Computed values

With HSE06 hybrid DFT, we obtain for α-Sr2Cu(BO3)2 an ε∞ of 3.05, a refr. index of 1.75, an optical anisotropy Δn of 0.085, a below-bandgap Fresnel reflectance of 0.074 and an electronic polarizability of 13.1 Å³ per formula unit.